First-principles data

Within LAK on r2SCAN geometries, an O atom (bonded to 2 In, 1 Ga and 1 Zn; 3.46 Å from the defect) at an O vacancy holding one H (charge -1; as H on metal; the missing O was bonded to 1 In, 1 Ga and 1 Zn; nearest metals Ga at 1.5 Å, Zn at 1.7 Å, In at 2.3 Å, Zn at 3.0 Å and Zn at 3.3 Å) in low-density amorphous InGaZnO₄ (5.24 g/cm³) (remark: such values missed their lab check; a learned potential made the glass; it may ionize in a larger cell; metals trap two of the electrons, and in HSE06 such forms are almost never as stable as charge +1; the sign means little, as η is near 1) is found to have a quadrupole coupling C_Q of ¹⁷O of -2.02 MHz.

Hf diffusion along the (10-12)[1-210] symmetric tilt grain boundary in hcp Ru was studied in GGA-PBEsol (remark: the same calculation in r2SCAN missed its lab check), where its energy of the substitutional Hf above the most stable state of Hf there equals 0.00 eV and its energy of the pair of substitutional Hf and a vacancy on Ru sites above the most stable state of Hf there equals 1.38 eV.